Simulation summary

## gaseous VCl3(NEt2)⁻, triplet, anion of: trichloro(diethylamido)vanadium
ωB97X-D3(BJ) results
V–Cl distance (center to ligand): 2.283 Å
r(V-N): 1.851 Å
θ_min(Cl–V–Cl): 109 °
maximum bond angle θ(Cl-V-Cl): 114 °
θ_min(Cl–V–N): 104 °
largest angle subtended at V by Cl and N: 112 °